Relaxed structures from a DFT study of interstitial Ga at the 90° Shockley partial in Si (Fd-3m)

They can include metastable forms and reference structures, such as a clean host or a free molecule. Learned potentials proposed many of the starting structures, and made any amorphous part.

The defect in the dipole's cell (GaSi576, charge +1), relaxed in r2SCAN:
577
Lattice="18.8433 -18.9121 -0.0004 21.0148 18.9121 -0.0003 0 0 15.3992" pbc="T T T"
Si 16.597 -15.341 0.047
Si 16.48 -12.984 0.02
Si 23.093 -12.994 0.036
Si 18.69 -12.202 0.022
Si 25.265 -12.156 0.032
Si 11.932 -9.852 0.013
Si 7.475 -6.662 0.035
Si 9.703 -5.791 0.034
Si 31.827 -2.9 0.019
Si 35.409 2.769 0.04
Si 30.787 3.351 0.016
Si 30.73 5.785 0.013
Si 32.967 6.658 0.02
Si 26.265 9.033 0.004
Si 28.498 9.851 0.017
Si 15.173 12.169 0.006
Si 21.758 12.202 0.018
Si 17.352 12.992 0.007
Si 23.973 12.99 0.031
Si 17.265 15.342 0.04
Si 21.022 -16.156 0.077
Si 9.691 -3.376 0.057
Si 5.072 -2.755 0.089
Si 38.031 -0.394 0.106
Si 35.809 0.42 0.106
Si 8.653 2.897 0.121
Si 4.353 3.565 0.086
Si 23.877 15.35 0.065
Si 19.441 16.153 0.053
Si 31.722 -0.57 0.151
Si 4.749 -0.398 0.239
Si 2.496 0.398 0.157
Si 27.455 0.603 0.328
Si 9.092 0.618 0.523
Si 11.354 0.63 1.425
Si 15.725 -0.395 1.694
Si 19.871 -3.552 1.847
Si 13.139 -3.473 1.82
Si 28.546 -2.892 1.83
Si 15.435 -2.741 1.823
Si 17.983 0.393 1.772
Si 18.281 2.74 1.825
Si 11.777 2.911 1.782
Si 13.988 3.604 1.804
Si 14.052 5.944 1.839
Si 13.13 -12.988 1.948
Si 15.35 -12.195 1.94
Si 21.939 -9.86 1.917
Si 15.304 -9.828 1.914
Si 28.521 -9.793 1.864
Si 17.532 -9.054 1.909
Si 24.134 -9.059 1.911
Si 10.825 -9.019 1.941
Si 17.548 -6.693 1.876
Si 24.131 -6.722 1.883
Si 30.718 -6.738 1.852
Si 10.827 -6.618 1.946
Si 26.337 -5.966 1.862
Si 32.91 -5.961 1.926
Si 13.082 -5.852 1.871
Si 19.778 -5.911 1.876
Si 26.352 -3.64 1.868
Si 22.104 -2.757 1.858
Si 28.552 -0.559 1.879
Si 22.407 -0.409 1.907
Si 25.023 2.701 1.918
Si 20.521 3.542 1.85
Si 20.634 5.9 1.874
Si 27.361 5.881 1.947
Si 29.626 6.639 1.942
Si 16.259 6.706 1.864
Si 22.87 6.685 1.893
Si 9.691 6.802 1.857
Si 16.282 9.049 1.893
Si 29.622 9.04 1.938
Si 22.904 9.05 1.914
Si 11.894 9.846 1.857
Si 18.48 9.85 1.905
Si 25.135 9.836 1.925
Si 18.446 12.204 1.933
Si 20.645 12.995 1.946
Si 17.714 -16.146 1.987
Si 19.909 -15.355 1.995
Si 19.794 -13.002 1.956
Si 21.99 -12.211 1.955
Si 6.321 -5.894 1.966
Si 32.856 -3.625 1.975
Si 6.249 -3.521 2.001
Si 35.004 -2.764 1.964
Si 8.466 -2.653 2.017
Si 34.759 -0.4 2.027
Si 24.704 0.332 1.985
Si 32.042 2.721 1.96
Si 5.449 2.764 2.022
Si 27.324 3.503 1.954
Si 34.252 3.56 1.958
Si 7.574 3.661 2.032
Si 7.514 5.992 1.963
Si 25.111 12.208 1.95
Si 20.547 15.352 1.979
Si 22.743 16.145 1.996
Si 1.434 -0.406 2.078
Si 32.542 0.395 2.095
Si 39.046 0.407 2.055
Si 5.816 0.417 2.188
Si 8.092 -0.315 2.379
Si 12.368 -0.305 3.418
Si 14.658 0.408 3.597
Si 12.019 -2.647 3.737
Si 19.02 -0.405 3.717
Si 14.994 2.751 3.72
Si 10.777 3.761 3.731
Si 18.627 -9.859 3.841
Si 25.224 -9.832 3.841
Si 20.837 -9.08 3.839
Si 27.423 -9.056 3.794
Si 14.191 -9.026 3.837
Si 14.199 -6.653 3.802
Si 20.841 -6.73 3.809
Si 27.411 -6.738 3.791
Si 23.047 -5.953 3.81
Si 29.618 -6.004 3.775
Si 16.448 -5.897 3.797
Si 29.587 -3.684 3.763
Si 23.092 -3.614 3.791
Si 16.532 -3.538 3.758
Si 25.296 -2.896 3.814
Si 18.786 -2.757 3.769
Si 21.251 0.406 3.758
Si 29.347 0.465 3.757
Si 28.65 2.746 3.806
Si 21.595 2.75 3.778
Si 17.218 3.536 3.751
Si 23.866 3.532 3.797
Si 17.326 5.892 3.782
Si 23.974 5.899 3.817
Si 10.783 6.066 3.77
Si 19.541 6.692 3.8
Si 26.22 6.694 3.84
Si 12.997 6.755 3.765
Si 12.996 9.079 3.778
Si 19.575 9.05 3.824
Si 15.195 9.846 3.815
Si 21.791 9.84 3.84
Si 15.162 12.183 3.845
Si 21.022 -16.159 3.928
Si 16.577 -15.351 3.905
Si 16.465 -12.993 3.876
Si 23.091 -13 3.887
Si 18.677 -12.215 3.876
Si 25.262 -12.164 3.883
Si 11.96 -9.808 3.866
Si 7.478 -6.661 3.886
Si 9.706 -5.79 3.885
Si 9.694 -3.375 3.907
Si 5.075 -2.755 3.938
Si 31.716 -2.802 3.864
Si 35.382 2.763 3.908
Si 30.886 3.537 3.883
Si 4.353 3.561 3.937
Si 30.802 5.902 3.873
Si 33.017 6.726 3.875
Si 26.256 9.067 3.856
Si 28.501 9.853 3.869
Si 21.761 12.2 3.866
Si 17.342 13.003 3.856
Si 23.976 12.989 3.879
Si 23.882 15.349 3.914
Si 17.25 15.356 3.891
Si 19.43 16.156 3.906
Si 25.712 -0.61 3.981
Si 31.491 -0.442 4
Si 37.964 -0.397 3.979
Si 2.505 0.397 4.008
Si 35.706 0.405 4.002
Si 8.653 2.897 3.97
Si 4.756 -0.399 4.088
Si 9.096 0.619 4.37
Si 27.881 -0.618 5.159
Si 11.358 0.631 5.271
Si 28.468 -2.867 5.622
Si 15.715 -0.394 5.557
Si 17.968 0.394 5.638
Si 11.778 2.912 5.63
Si 28.521 -9.802 5.716
Si 24.111 -6.751 5.74
Si 30.722 -6.77 5.69
Si 17.54 -6.7 5.73
Si 26.318 -6.03 5.732
Si 13.08 -5.854 5.724
Si 19.767 -5.918 5.731
Si 26.33 -3.725 5.722
Si 19.85 -3.56 5.706
Si 13.136 -3.474 5.673
Si 22.073 -2.764 5.714
Si 15.431 -2.741 5.678
Si 22.273 -0.408 5.686
Si 24.493 0.374 5.71
Si 18.276 2.741 5.679
Si 24.977 2.705 5.697
Si 20.513 3.545 5.702
Si 27.308 3.454 5.677
Si 13.99 3.603 5.651
Si 27.354 5.847 5.727
Si 14.052 5.943 5.685
Si 20.63 5.903 5.726
Si 16.26 6.703 5.707
Si 22.865 6.689 5.741
Si 9.691 6.795 5.708
Si 16.283 9.046 5.73
Si 11.898 9.823 5.703
Si 18.48 9.848 5.748
Si 17.712 -16.15 5.837
Si 19.906 -15.36 5.844
Si 13.116 -13.001 5.809
Si 19.79 -13.008 5.807
Si 15.339 -12.205 5.799
Si 21.984 -12.221 5.807
Si 21.929 -9.874 5.77
Si 15.298 -9.836 5.769
Si 17.525 -9.061 5.764
Si 24.122 -9.081 5.766
Si 10.82 -9.022 5.795
Si 10.824 -6.62 5.8
Si 6.322 -5.893 5.816
Si 32.895 -5.942 5.755
Si 32.822 -3.596 5.779
Si 34.977 -2.758 5.813
Si 32.002 2.705 5.841
Si 34.223 3.541 5.833
Si 7.514 5.989 5.815
Si 29.613 6.636 5.791
Si 29.614 9.037 5.797
Si 22.902 9.054 5.763
Si 25.13 9.849 5.78
Si 18.447 12.203 5.773
Si 25.11 12.216 5.804
Si 20.646 12.993 5.791
Si 20.549 15.349 5.822
Si 22.745 16.142 5.842
Si 6.252 -3.521 5.851
Si 8.469 -2.653 5.866
Si 1.435 -0.409 5.918
Si 34.596 -0.413 5.929
Si 39.046 0.404 5.891
Si 5.45 2.762 5.872
Si 7.576 3.658 5.883
Si 32.292 0.343 6.04
Si 5.824 0.416 6.036
Si 8.099 -0.314 6.229
Si 12.36 -0.304 7.271
Si 27.718 0.341 7.321
Si 29.591 -3.695 7.541
Si 14.645 0.412 7.453
Si 27.417 -6.763 7.648
Si 29.613 -6.015 7.587
Si 23.142 -3.563 7.64
Si 16.522 -3.545 7.613
Si 18.776 -2.76 7.627
Si 25.353 -2.781 7.624
Si 12.015 -2.647 7.589
Si 19.023 -0.407 7.58
Si 25.515 -0.418 7.634
Si 21.262 0.404 7.62
Si 28.356 2.642 7.618
Si 21.601 2.749 7.623
Si 14.989 2.756 7.573
Si 17.213 3.54 7.603
Si 23.876 3.529 7.626
Si 10.78 3.757 7.582
Si 17.322 5.896 7.632
Si 10.785 6.062 7.622
Si 13.001 6.747 7.616
Si 13 9.068 7.626
Si 15.199 9.838 7.65
Si 16.471 -12.991 7.727
Si 23.09 -13.002 7.737
Si 18.683 -12.209 7.727
Si 25.261 -12.169 7.736
Si 11.928 -9.854 7.717
Si 18.634 -9.851 7.694
Si 25.224 -9.839 7.694
Si 14.167 -9.054 7.689
Si 20.846 -9.065 7.691
Si 27.425 -9.075 7.654
Si 7.475 -6.66 7.738
Si 14.185 -6.673 7.655
Si 20.857 -6.71 7.661
Si 16.436 -5.909 7.65
Si 23.066 -5.916 7.66
Si 9.703 -5.79 7.736
Si 31.745 -2.873 7.729
Si 30.721 3.365 7.729
Si 30.718 5.786 7.725
Si 23.977 5.894 7.658
Si 19.538 6.695 7.65
Si 26.233 6.664 7.658
Si 32.953 6.658 7.726
Si 26.26 9.047 7.692
Si 19.573 9.052 7.673
Si 21.79 9.84 7.689
Si 28.496 9.855 7.721
Si 15.167 12.173 7.663
Si 21.76 12.2 7.714
Si 17.346 12.994 7.697
Si 23.974 12.99 7.732
Si 17.254 15.346 7.722
Si 19.432 16.151 7.745
Si 21.024 -16.161 7.776
Si 16.583 -15.35 7.757
Si 9.692 -3.375 7.758
Si 5.076 -2.757 7.786
Si 37.97 -0.402 7.803
Si 2.512 0.396 7.846
Si 35.713 0.399 7.814
Si 35.391 2.76 7.758
Si 8.655 2.896 7.821
Si 4.354 3.559 7.786
Si 23.882 15.348 7.763
Si 4.761 -0.4 7.932
Si 31.271 -0.59 8.034
Si 9.096 0.618 8.224
Si 29 -0.613 8.998
Si 11.358 0.63 9.129
Si 15.709 -0.394 9.407
Si 30.726 -6.767 9.518
Si 26.417 -3.598 9.533
Si 13.132 -3.477 9.524
Si 28.629 -2.885 9.477
Si 15.425 -2.742 9.53
Si 22.321 -0.399 9.549
Si 17.96 0.397 9.49
Si 18.276 2.743 9.527
Si 11.78 2.911 9.484
Si 20.516 3.546 9.548
Si 13.991 3.606 9.508
Si 14.052 5.947 9.543
Si 11.898 9.825 9.544
Si 15.331 -12.211 9.644
Si 21.948 -9.852 9.618
Si 15.294 -9.842 9.617
Si 28.525 -9.809 9.572
Si 17.524 -9.061 9.613
Si 10.814 -9.03 9.644
Si 24.143 -9.047 9.613
Si 17.543 -6.699 9.58
Si 24.153 -6.705 9.582
Si 10.821 -6.626 9.649
Si 32.923 -6.006 9.595
Si 13.075 -5.858 9.574
Si 19.772 -5.912 9.581
Si 26.36 -5.936 9.56
Si 32.882 -3.685 9.606
Si 19.863 -3.555 9.555
Si 22.092 -2.751 9.561
Si 35.006 -2.776 9.65
Si 24.554 0.408 9.572
Si 24.951 2.744 9.567
Si 27.254 3.495 9.55
Si 20.631 5.904 9.574
Si 27.334 5.868 9.589
Si 29.598 6.623 9.641
Si 16.261 6.706 9.559
Si 22.868 6.686 9.587
Si 9.693 6.79 9.562
Si 22.902 9.049 9.612
Si 29.611 9.028 9.645
Si 16.281 9.05 9.579
Si 18.482 9.845 9.6
Si 25.135 9.83 9.624
Si 18.447 12.197 9.62
Si 20.647 12.988 9.641
Si 17.724 -16.146 9.682
Si 19.916 -15.352 9.693
Si 13.105 -13.016 9.651
Si 19.8 -12.998 9.656
Si 21.995 -12.204 9.656
Si 6.32 -5.895 9.668
Si 6.248 -3.522 9.702
Si 8.466 -2.654 9.718
Si 34.675 -0.422 9.749
Si 39.068 0.407 9.711
Si 31.982 2.659 9.663
Si 5.45 2.761 9.722
Si 34.203 3.527 9.666
Si 7.576 3.657 9.733
Si 7.515 5.987 9.666
Si 25.111 12.203 9.652
Si 20.549 15.344 9.667
Si 22.744 16.14 9.69
Si 1.448 -0.409 9.754
Si 32.405 0.315 9.839
Si 5.82 0.415 9.886
Si 8.094 -0.316 10.079
Si 28.035 0.351 11.036
Si 12.366 -0.306 11.126
Si 14.655 0.41 11.312
Si 29.643 -6.051 11.449
Si 29.682 -3.748 11.402
Si 25.407 -2.751 11.449
Si 12.014 -2.648 11.44
Si 19.025 -0.405 11.425
Si 25.753 -0.414 11.388
Si 28.412 2.662 11.442
Si 14.997 2.754 11.426
Si 10.778 3.757 11.434
Si 18.642 -9.844 11.54
Si 25.23 -9.828 11.54
Si 14.168 -9.052 11.537
Si 20.856 -9.053 11.538
Si 27.424 -9.05 11.496
Si 14.187 -6.672 11.503
Si 20.875 -6.697 11.506
Si 27.424 -6.729 11.483
Si 16.437 -5.907 11.498
Si 23.09 -5.895 11.502
Si 16.525 -3.544 11.461
Si 23.182 -3.541 11.476
Si 18.78 -2.758 11.472
Si 21.261 0.407 11.459
Si 21.59 2.753 11.479
Si 17.222 3.54 11.458
Si 23.854 3.544 11.493
Si 17.326 5.898 11.485
Si 23.968 5.904 11.518
Si 10.785 6.061 11.475
Si 19.545 6.689 11.505
Si 26.225 6.664 11.526
Si 12.995 6.762 11.47
Si 19.575 9.048 11.526
Si 12.994 9.088 11.483
Si 15.202 9.831 11.51
Si 21.793 9.832 11.544
Si 15.175 12.16 11.53
Si 17.352 12.987 11.548
Si 21.027 -16.157 11.624
Si 16.586 -15.345 11.598
Si 16.474 -12.987 11.572
Si 23.095 -12.996 11.586
Si 18.687 -12.202 11.573
Si 25.265 -12.161 11.584
Si 11.931 -9.853 11.564
Si 7.474 -6.664 11.588
Si 9.701 -5.794 11.586
Si 9.69 -3.377 11.609
Si 31.854 -2.971 11.558
Si 5.072 -2.757 11.636
Si 38.027 -0.398 11.633
Si 35.801 0.411 11.618
Si 35.395 2.759 11.589
Si 30.753 3.373 11.565
Si 4.356 3.564 11.635
Si 30.732 5.789 11.567
Si 32.961 6.661 11.572
Si 26.257 9.045 11.552
Si 28.495 9.848 11.57
Si 21.76 12.194 11.566
Si 23.975 12.982 11.581
Si 17.265 15.336 11.572
Si 23.879 15.344 11.612
Si 19.441 16.149 11.593
Si 2.507 0.398 11.695
Si 8.652 2.896 11.671
Si 31.545 -0.678 11.798
Si 4.755 -0.4 11.782
Si 9.09 0.618 12.073
Si 29.338 -0.659 12.63
Si 11.352 0.63 12.976
Si 28.679 -2.849 13.293
Si 15.731 -0.396 13.265
Si 24.631 0.398 13.312
Si 11.778 2.91 13.333
Si 28.523 -9.794 13.416
Si 17.549 -6.695 13.425
Si 24.169 -6.685 13.428
Si 30.727 -6.747 13.408
Si 13.077 -5.858 13.422
Si 19.779 -5.908 13.424
Si 26.379 -5.904 13.406
Si 26.453 -3.556 13.37
Si 13.135 -3.476 13.373
Si 19.876 -3.55 13.395
Si 15.431 -2.742 13.379
Si 22.111 -2.749 13.394
Si 22.374 -0.399 13.352
Si 17.994 0.393 13.354
Si 18.286 2.742 13.386
Si 24.964 2.736 13.412
Si 20.528 3.538 13.417
Si 27.269 3.451 13.387
Si 13.988 3.609 13.354
Si 27.347 5.839 13.443
Si 20.636 5.898 13.434
Si 14.051 5.95 13.39
Si 16.26 6.708 13.412
Si 9.692 6.801 13.409
Si 16.281 9.051 13.439
Si 11.898 9.84 13.415
Si 17.725 -16.143 13.528
Si 19.918 -15.348 13.54
Si 13.116 -13.011 13.496
Si 19.804 -12.993 13.503
Si 15.339 -12.205 13.492
Si 22 -12.197 13.503
Si 15.3 -9.837 13.464
Si 21.955 -9.842 13.466
Si 17.529 -9.056 13.46
Si 10.815 -9.032 13.491
Si 24.151 -9.032 13.459
Si 10.822 -6.626 13.498
Si 32.934 -6.008 13.47
Si 6.318 -5.894 13.516
Si 32.904 -3.69 13.498
Si 35.032 -2.778 13.507
Si 32.016 2.647 13.489
Si 34.224 3.534 13.51
Si 7.515 5.991 13.514
Si 29.604 6.615 13.484
Si 22.874 6.677 13.457
Si 22.904 9.044 13.472
Si 29.613 9.023 13.493
Si 18.481 9.846 13.452
Si 25.135 9.83 13.483
Si 18.447 12.199 13.476
Si 25.109 12.204 13.506
Si 20.646 12.991 13.492
Si 20.547 15.347 13.521
Si 22.744 16.142 13.541
Si 6.246 -3.521 13.551
Si 8.463 -2.653 13.567
Si 1.448 -0.406 13.61
Si 34.829 -0.412 13.562
Si 32.618 0.331 13.596
Si 39.07 0.41 13.573
Si 5.449 2.764 13.572
Si 7.575 3.66 13.583
Si 5.813 0.416 13.738
Si 8.089 -0.315 13.93
Ga 29.538 -0.058 14.875
Si 12.361 -0.305 14.969
Si 14.647 0.411 15.15
Si 27.428 -9.039 15.342
Si 27.424 -6.715 15.333
Si 29.627 -5.968 15.323
Si 16.443 -5.905 15.345
Si 23.075 -5.912 15.35
Si 23.155 -3.562 15.324
Si 29.639 -3.634 15.295
Si 16.535 -3.542 15.307
Si 18.795 -2.757 15.317
Si 25.384 -2.815 15.312
Si 12.015 -2.647 15.287
Si 25.464 -0.473 15.302
Si 19.096 -0.409 15.28
Si 21.374 0.386 15.329
Si 21.627 2.738 15.34
Si 14.991 2.755 15.271
Si 17.215 3.542 15.305
Si 10.777 3.76 15.282
Si 17.323 5.898 15.335
Si 10.784 6.065 15.321
Si 12.997 6.757 15.32
Si 12.996 9.081 15.338
Si 18.641 -9.845 15.388
Si 25.231 -9.821 15.388
Si 14.172 -9.051 15.384
Si 20.853 -9.06 15.385
Si 14.19 -6.67 15.35
Si 20.865 -6.705 15.353
Si 28.372 2.759 15.377
Si 23.903 3.501 15.376
Si 23.991 5.874 15.382
Si 26.247 6.643 15.39
Si 19.54 6.695 15.354
Si 19.573 9.053 15.377
Si 15.2 9.837 15.372
Si 21.79 9.841 15.393
